First-principles data

formula  system  method  remark  V 2p3/2 binding energy shift vs. gaseous VOCl3 (reference V bonded to O and 3 Cl) [eV]  ΔBE_final(V 2p3/2) vs. V bonded to O and 3 Cl in gas-phase VOCl3 [eV]
α-cristobalite SiO2(101) surface with 4.9 single silanol groups per nm²  V atom (in Cl2HOV; bonded to O and 2 Cl, and to 2 O of the surface) of the adsorbed product of the step O-VCl3* + H2O + H2O → O-VCl2(OH)* + HCl + H2O (earlier: VCl4 binds at O-H and loses Cl as HCl), coverage = 0.61/nm2  r2SCAN ΔSCF on r2SCAN+rVV10 geometries  not checked against measurements; the product may have lower forms; less sure, as electrons probably drifted into a level that the hole pulls down; about the mean of a spin-split line; less sure for a transition metal in a compound  -1.66  -0.84